According to HISS + one-dimensional multiphonon theory with HSE06 coupling, Caᵢ in diamond cubic Si [Fd3̄m] (M_tot = 0 μ_B at q = +2, M_tot = 1 μ_B at q = +1) (remark: from an extrapolated curve; other routes probably dominate; such values missed their lab check badly, and real capture can be far faster) has a σ_n (direct multiphonon, 300 K, q = +2) of 6.4e-17 cm².
According to PBEsol ΔSCF on r2SCAN geometries, Auᵢ in β-Si₃N₄ [P6₃/m] (charge -1, atom: Au with 5 Si at 2.61 to 3.09 Å and 9 N at 2.65 to 2.92 Å, part of the defect) (remark: such values missed their lab check, which had only other elements; the frozen core may make Au's shifts too large) has an Au 4f core-level binding energy shift relative to substitutional Au on the Si site in charge state -3 of 0.69 eV.
According to r²SCAN, an O vacancy (charge +1; the missing O was bonded to 2 Ga and 1 Zn; nearest metals Ga at 1.8 Å, Ga at 2.0 Å, Zn at 2.5 Å, Zn at 3.1 Å and In at 3.3 Å) in amorphous InGaZnO₄ generated with a cooling rate of 270 K/ps (remark: not checked against measurements; a learned potential made the glass; this form is never the stable one in HSE06) has a root-mean-square width of the entire electron spin resonance spectrum arising from indium, gallium and hydrogen hyperfine interactions of 50.3 mT, a residual In, Ga and H hyperfine-induced ESR width without the dominant nucleus (SD of the full spectrum about its centre) of 34.7 mT and a spin participation ratio (as a fraction of a cell of about 170 atoms) of 0.057.
At the rev-vdW-DF2//r2SCAN+rVV10 level, the reaction BuSH → SBu* + H* (by S-H scission, with the H going to the surface's O; BuSH = butanethiol) on Ru(0001), with a quarter layer of O in hcp hollows (2×2) (1.01 nm² cell) (remark: r2SCAN+rVV10 missed its lab check on barriers) shows an activation barrier relative to the adsorbed state of 0.51 eV and a ΔE‡ relative to the separated reactants of -1.16 eV.